A C atom (bonded to O and 3 C) of gaseous 1-methoxy-2-methyl-2-propanol (Hmmp) (molecule in vacuo) was studied in r²SCAN+rVV10, where its bond distance R(C–O) equals 1.43 Å, its shortest C-C bond distance equals 1.52 Å and its longest C–C bond equals 1.53 Å.
A pair made of an Al dopant on a Si site and a C dopant on an O site in α-quartz O$_{2}$Si (charge state +3, C1 symmetry) was studied in HSE06 at r²SCAN's lattice (remark: the structure may be metastable in r2SCAN), where its C–O bond length at the defect equals 1.110 Å.
A C atom (in C5HF6O2; bonded to O and 2 C; one of 2 alike) of reacted hexafluoroacetylacetone (enol) (split into C5HF6O2 (on Hf) and H (on O)) on amorphous HfO$_{2}$ surface with OH at an areal density of 6.7 nm⁻² (adsorbate coverage of 0.84 per nm²) was studied in r²SCAN+rVV10 (remark: one small patch, and a learned potential made the glass; other products may be lower), where its bond distance R(C–O) equals 1.26 Å, its shortest C-C bond distance equals 1.38 Å, its longest C–C bond equals 1.54 Å and its height above the topmost non-hydrogen atom of the adsorbate-free surface equals -0.4 Å.
Within r2SCAN, C on O's site next to Ti on Ga's site in beta-Ga2O3 [C2/m] (charge +1, at a 3-fold site of O and a 6-fold site of Ga, Cs symmetry) is found to have a C–O bond length at the defect of 1.561 Å and a net spin magnetic moment of 0 μ_B.
Within r²SCAN+rVV10, a C atom (in C4CoO4; bonded to O and Co, and to Co and Si of the surface) of reacted Co2(CO)8 (split into 2 × C4CoO4 (on Co and Si)) on CoSi$_{2}$(111) (bare, Si-Co-Si termination) (adsorbate coverage of 0.91 per nm²) (remark: other products may be lower) is found to have a bond distance R(C–O) of 1.27 Å, a bond distance R(C–Co) of 1.83 Å, a C–Co bond length to the surface of 1.82 Å, a C–Si bond length to the surface of 2.12 Å and a height above the topmost non-hydrogen atom of the adsorbate-free surface of 1.3 Å.
A C atom (in CO; bonded to O, and to N of the surface) of reacted CO (turned into CNO (with N from the slab, on Ta)) on clean c-TaN(100) with a distorted structure (adsorbate coverage of 0.65 per nm²) was studied in r²SCAN+rVV10 (remark: the thin slab distorts; the surface is metastable, as it has a lower form; includes a rearrangement of the slab; other products may be lower), where its bond distance R(C–O) equals 1.21 Å, its C–N bond length to the surface equals 1.19 Å and its height above the topmost non-hydrogen atom of the adsorbate-free surface equals 1.7 Å.
A C atom (in C5O5W; bonded to O and W; one of 2 alike) of the adsorbed product of the step W(CO)6 → W(CO)5* + CO* on bare Mo(110) (coverage 0.89 per nm²) was studied in r²SCAN+rVV10 (remark: the product may have lower forms), where its bond distance R(C–O) equals 1.14 Å, its bond distance R(C–W) equals 2.03 Å and its height above the topmost non-hydrogen atom of the adsorbate-free surface equals 3.8 Å.
A C atom (bonded to O, and to Si of the surface) of intact adsorbed CO on bare Si(100), with buckled dimers (p(2×2)) (coverage 0.85 per nm²) was studied in r²SCAN+rVV10, where its bond distance R(C–O) equals 1.14 Å, its C–Si bond length to the surface equals 1.85 Å and its height above the topmost non-hydrogen atom of the adsorbate-free surface equals 1.1 Å.
A C atom (in C5MoO5; bonded to O and Mo; one of 3 alike) of reacted Mo(CO)6 (split into C5MoO5 (on W) and CO (on W)) on bare W(110) (coverage 0.88 per nm²) was studied in r²SCAN+rVV10 (remark: other products may be lower), where its bond distance R(C–O) equals 1.14 Å, its bond distance R(C–Mo) equals 2.06 Å and its height above the topmost non-hydrogen atom of the adsorbate-free surface equals 3.0 Å.
Within r²SCAN+rVV10, a C atom (in CO; bonded to O, and to 3 Cu of the surface) of reacted W(CO)6 (split into C5O5W (on Cu) and CO (on Cu)) on bare Cu(111) (coverage 1.14 per nm²) (remark: other products may be lower) is found to have a bond distance R(C–O) of 1.16 Å, a length of the shortest bond from carbon to surface copper of 2.02 Å, a maximum C–Cu bond distance to the substrate of 2.04 Å and a height above the topmost non-hydrogen atom of the adsorbate-free surface of 1.4 Å.
A C atom (bonded to O, and to 3 Rh of the surface) of intact adsorbed CO on bare Rh(111) (coverage 1.01 per nm²) was studied in r²SCAN+rVV10, where its bond distance R(C–O) equals 1.18 Å, its length of the shortest bond from carbon to surface rhodium equals 2.06 Å, its maximum C–Rh bond distance to the substrate equals 2.07 Å and its height above the topmost non-hydrogen atom of the adsorbate-free surface equals 1.4 Å.
A C atom (bonded to O and 2 C, and to Ti of the surface) of intact adsorbed acetone on bare TiN(100) (coverage 0.86 per nm²) was studied in r²SCAN+rVV10, where its bond distance R(C–O) equals 1.45 Å, its C–C bond length equals 1.52 Å, its C–Ti bond length to the surface equals 2.26 Å and its height above the topmost non-hydrogen atom of the adsorbate-free surface equals 2.1 Å.
A C atom (in CO; bonded to O, and to 3 Ru of the surface) of reacted W(CO)6 (split into C5O5W (on Ru) and CO (on Ru)) on clean Ru(0001) surface (adsorbate coverage of 0.99 per nm²) was studied in r²SCAN+rVV10 (remark: other products may be lower), where its bond distance R(C–O) equals 1.18 Å, its length of the shortest bond from carbon to surface ruthenium equals 2.04 Å, its maximum C–Ru bond distance to the substrate equals 2.22 Å and its height above the topmost non-hydrogen atom of the adsorbate-free surface equals 1.5 Å.
A C atom (bonded to O and 2 C) of intact adsorbed hexafluoroacetylacetone (enol) on pristine C54 TiSi$_{2}$(001) (adsorbate coverage of 0.64 per nm²) was studied in r²SCAN+rVV10 (remark: the thin slab distorts; the surface is metastable, as it has a lower form), where its bond distance R(C–O) equals 1.31 Å, its shortest C-C bond distance equals 1.35 Å, its longest C–C bond equals 1.52 Å and its height above the topmost non-hydrogen atom of the adsorbate-free surface equals 2.9 Å.
A C atom (bonded to O and Fe; the higher in binding energy of 2 such; one of 2 alike) of gaseous pentacarbonyliron (Fe(CO)5) (molecule in vacuo) was studied in r²SCAN+rVV10, where its bond distance R(C–O) equals 1.14 Å and its bond distance R(C–Fe) equals 1.79 Å.
A C atom (bonded to O and 2 C, and to O of the surface) of intact adsorbed acetylacetone (enol) on hydroxylated m-ZrO$_{2}$($\bar{1}$11) at a bridging OH coverage of 4.5 nm⁻² (adsorbate coverage of 0.75 per nm²) was studied in r²SCAN+rVV10 (remark: at best metastable, as a reacted form is lower; a bond of the surface opens), where its bond distance R(C–O) equals 1.38 Å, its shortest C-C bond distance equals 1.51 Å, its longest C–C bond equals 1.52 Å, its C–O bond length to the surface equals 1.50 Å and its height above the topmost non-hydrogen atom of the adsorbate-free surface equals 1.3 Å.